DFT results

* SnCdSSe in Pm: rev-vdW-DF2 average of the 3 shortest interatomic distances from the Cd site 2.757 Å
* Au2CdSiS3Se in Cm, no. 8: DFT (r2SCAN) average of the 3 shortest interatomic distances from the Cd site 2.597 Å
* Cd2TlAlCl4 in Cm, no. 8: DFT (r2SCAN) average of the 3 shortest interatomic distances from the Cd site 3.019 Å
* SnCd7Se4Te4 in Pm, no. 6: r2SCAN+rVV10 average of the 3 shortest interatomic distances from the Cd site 2.874 Å
* SnCdSeTe in P21/m, no. 11: rev-vdW-DF2 average of the 3 shortest interatomic distances from the Cd site 2.750 Å